compound  symmetry  method  result
CoRh<sub>2</sub>Pt  No. 119  HSEsol  lowest zone-center optical phonon frequency (negative if imaginary) -72.02 1/cm
HfNbMo<sub>2</sub>N<sub>4</sub>  No. 10  PBEsol  lowest zone-center optical phonon frequency (negative if imaginary) 111.5 1/cm; electron-phonon interaction constant lambda 0.701; 300 K electron mean free path 3.835 nm